Calculated properties

When tetragonal Sc4Ru3Fe [#139] is calculated with MACE-MPA-0 (machine-learned potential), the elastic constant C44 is 40.75 GPa, the Poisson's ratio (Hill average) is 0.325, the longitudinal speed of sound in a polycrystal is 5.421 km/s, the transverse speed of sound in a polycrystal is 2.758 km/s and the elastic Debye temperature is 361.6 K.